DFT results

According to SOGGA, the (11-20) surface plane of AgAl7 (R-3m, rhombohedral) (5.7 Å thick film) (remark: doubtful) has a DOS near EF (about ±0.2 eV) of 0.462 states/eV per atom.